Simulation summary

1. AlCu (#221): SevenNet-0 (machine-learned potential) energy relative to the P-1 phase 42.46 meV atom⁻¹